Simulation summary

With DFT (r2SCAN), we obtain for an In atom (neighbours O at 2.06, 2.10, 2.13, 2.18 and 2.21 Å; nearest metal Zn at 3.09 Å; 2.35 Å from the defect) at an O vacancy (charge +1; the missing O was bonded to 2 In, 1 Ga and 1 Zn; nearest metals Zn at 2.2 Å, In at 2.3 Å, In at 2.3 Å, Ga at 2.5 Å and Zn at 3.3 Å) in amorphous InGaZnO4 (remark: a learned potential made the glass; the structure isn't a minimum in HSE06; it may ionize in a larger cell; this form is never the stable one in HSE06) an atomic s spin population ρs in the PAW sphere of 0.004 electrons, a p component of the local spin magnetization in the PAW sphere of -0.001 electrons and a spin-up minus spin-down d occupation in the atom's PAW sphere of 0.000 electrons.